{"compound": "molybdenum disilicide", "system": "(1 1 -1) surface, C11b structure, unreconstructed, vicinal to (110), third lowest-energy edge termination in PBEsol at midway chemical potentials, whose least coordinated atom is Mo with 5 neighbours, with 1 fewer Si atom per period than the crystal and its terraces would have", "method": "RPBE on rescaled PBEsol geometries", "remark": "not checked against measurements", "work function Φ [eV]": 3.49}
{"compound": "nickel monosilicide(201) surface", "space_group": "Pnma, orthorhombic", "system": "outer planes as cut: Si/Si/Ni/Si at depths of 0.0/0.3/0.6/0.8 Å, axes: 5.2 × 3.4 × 5.6 Å", "method": "rev-vdW-DF2", "remark": "not checked against measurements", "work function Φ [eV]": 4.94, "expt.": "NiSi (Pnma): work function = 4.7 eV"}
{"compound": "VAl3", "space_group": "I4/mmm", "system": "(213) surface, outer planes as cut: Al/V/Al/Al at depths of 0.0/0.4/0.7/1.1 Å, axes: 3.8 × 3.8 × 8.3 Å", "method": "r2SCAN+rVV10//rev-vdW-DF2", "remark": "not checked against measurements", "work function Φ [eV]": 4.37}
{"compound": "scandium trialuminide(100) surface", "space_group": "Pm-3m, cubic", "system": "outer planes as cut: AlSc/Al2/AlSc/Al2 at depths of 0.0/2.0/4.1/6.1 Å", "method": "r2SCAN+rVV10//rev-vdW-DF2", "remark": "not checked against measurements", "work function Φ [eV]": 3.81}
{"compound": "ZrSi2", "space_group": "Cmcm", "system": "(001) surface, axes: 3.7 × 14.8 × 3.7 Å", "method": "rev-vdW-DF2", "remark": "not checked against measurements", "work function Φ [eV]": 4.49, "expt.": "ZrSi2 (Cmcm): work function = 3.95 eV"}
{"compound": "titanium monosilicide(101) surface", "space_group": "Pnma, orthorhombic", "system": "outer planes as cut: Si/TiSi/Ti/Ti at depths of 0.0/0.4/1.4/1.8 Å, axes: 6.5 × 3.6 × 5.0 Å", "method": "optB88-vdW//rev-vdW-DF2", "remark": "not checked against measurements", "work function Φ [eV]": 4.84}
{"compound": "ScSi", "space_group": "Cmcm", "system": "(111) surface, outer planes as cut: Sc/Si/Si/Sc at depths of 0.0/0.1/1.9/2.0 Å, axes: 4.0 × 9.9 × 3.7 Å", "method": "optB88-vdW//rev-vdW-DF2", "remark": "not checked against measurements", "work function Φ [eV]": 3.64}
{"compound": "molybdenum(100) surface", "space_group": "Im-3m, cubic", "system": "bulk cut at a 1.58 Å interplanar gap to give a 15.8 Å slab, surface reconstructed within a 4.46 Å by 4.46 Å cell", "method": "DFT-r2SCAN", "remark": "r2SCAN probably overstates the clean faces' magnetism", "work function Φ [eV]": 3.98, "expt.": "work function = 4.3 eV (bcc, (100) face, field emission)"}
{"compound": "cobalt monosilicide(210) surface", "space_group": "P2_13, cubic", "system": "outer planes as cut: CoSi/Co/Si/CoSi at depths of 0.0/0.2/0.3/0.4 Å", "method": "rev-vdW-DF2", "remark": "not checked against measurements", "work function Φ [eV]": 5.04, "expt.": "CoSi (P213): work function = 4.87 eV (polycrystal)"}
{"compound": "RuAl", "space_group": "Pm-3m", "system": "(3 -1 1) surface, unreconstructed, vicinal to Al-ended (100), second lowest-energy edge termination in PBEsol at midway chemical potentials, whose least coordinated atom is Al with 4 neighbours, with 1 more Al atom per period than the crystal and its terraces would have", "method": "LDA on rescaled PBEsol geometries", "remark": "not checked against measurements", "work function Φ [eV]": 4.06}
{"compound": "ZrAl3", "space_group": "I4/mmm", "system": "(101) surface, outer planes as cut: Al/Al/Al/Zr at depths of 0.0/0.5/1.0/1.5 Å, axes: 4.0 × 4.0 × 17.3 Å", "method": "r2SCAN+rVV10//rev-vdW-DF2", "remark": "not checked against measurements", "work function Φ [eV]": 4.70, "expt.": "ZrAl3 (phase not stated): work function = 3.31 eV (1400 K, approximate)"}
{"compound": "CuAl(001) surface", "space_group": "C2/m, monoclinic", "system": "outer planes as cut: Al/Cu/Cu/Al2Cu at depths of 0.0/1.2/1.3/2.6 Å, axes: 12.1 × 4.1 × 6.9 Å", "method": "rev-vdW-DF2", "remark": "not checked against measurements", "work function Φ [eV]": 4.56}